Simulation summary

Mn$_2$Bi$_2$Pb$_4$O$_{13}$ (space group Imm2)
functional: PBE+U
maximum local spin moment: 3.230 Bohr magnetons

SrPtGe$_3$ (space group I4mm)
functional: LDA
enthalpy of formation: -0.69 eV/atom

Be (space group P6$_3$/mmc)
functional: PBEsol
bulk modulus B$_0$: 124 GPa
expt.: bulk modulus = 120.4 GPa (300 K)

BaScIr$_6$Si$_4$ (space group P6/mmm), at 12 GPa
functional: PBEsol
relative change in volume ΔV/V$_0$: -5.113 %

1T-PtSe$_2$, uniaxial [1$\bar{1}$00] strain of -3%
functional: PBE+D3(BJ)
remark: without LO-TO splitting
highest-frequency Γ mode without LO–TO splitting: 221 1/cm

hcp Cd, biaxially strained by -3% in the (10$\bar{1}$0) plane
functional: CHGNet 0.3.0 (machine-learned potential)
ΔE vs. the undeformed cell: 1.512 meV per atom
average in-plane normal stress (+ tensile, − compressive): -0.319 GPa

kesterite-type Cu$_2$ZnSnSe$_4$, biaxially strained by +1% in the (100) plane
functional: PBEsol
length of lattice vector c: 11.44 Å
mass density: 5.689 g cm⁻³
nearest-neighbor distance averaged over all atoms: 2.429 Å
minimum first-shell distance around Sn: 2.593 Å
largest Sn–ligand distance in the first coordination shell: 2.593 Å
lattice strain perpendicular to the (100) planes: -1.310 %
expt.: unstrained Cu2ZnSnSe4 (I-4): a = 5.696, c = 11.385 Å (powder, XRD), density = 5.67 g/cm³

K$_3$TaNb$_2$O$_9$ (space group Cmmm), +1.6% equibiaxial strain in (001), other strain components zero
functional: PBEsol
ΔE vs. the undeformed cell: 9.204 meV per atom
average in-plane normal stress (+ tensile, − compressive): 7.349 GPa

Fe$_2$Pt$_3$PdNi$_2$ (space group Pmm2)
functional: PBE
mass density: 13.95 g cm⁻³
nearest-neighbor distance averaged over all atoms: 2.629 Å
a-axis length: 3.786 Å
length of lattice vector b: 3.825 Å
length of lattice vector c: 7.570 Å
average distance from the Pt site to its 12 nearest neighbors: 2.700 Å

Pb2ZrTiO6 (space group P4/mmm), on the lattice of Ba2ZrTiO6
functional: HSE06
calculated minimum direct band gap: 3.346 eV

AlNbO4 (space group Imm2), +3% biaxial strain in the (001) plane
functional: PBE
largest Al–ligand distance in the first coordination shell: 2.001 Å
lattice strain perpendicular to the (001) planes: -4.689 %

TaSe$_2$, atomically thin sheet
functional: PBEsol
enthalpy of formation: -0.78 eV/atom

Hf$_3$SnTe$_8$ (space group P$\bar{3}$m1)
functional: PBEsol
D(E) averaged from about 0.4 eV below to about 0.4 eV above E$_F$: 0.352 states/eV per atom

VW$_2$CN$_2$ (space group Amm2)
functional: r2SCAN
D(E) averaged from about 0.2 eV below to about 0.2 eV above E$_F$: 0.339 states/eV per atom

CuO (space group P6$_3$mc)
functional: PBE
D(E) averaged from about 0.2 eV below to about 0.2 eV above E$_F$: 1.122 states/eV per atom

epsilon-TaN (space group P$\bar{6}$2m), biaxially strained by +1% in the (0001) plane
functional: PBEsol
lattice strain perpendicular to the (0001) planes: -0.508 %